{"formula": "CuGaSe2", "sg": "P42/m", "xc": "LDA", "formation energy [eV per atom]": -0.3, "observed": "CuGaSe2 (I-42d): formation enthalpy = -316.6 kJ/mol"}